First-principles data

Compound, Space group, Theory, Electronic DOS in a window of about ±0.2 eV centered on the Fermi energy [states/eV per atom], Fermi velocity averaged over the Fermi surface [10⁵ m/s]
WGe2, I4/mmm, DFT-PBEsol, 0.281, 4.633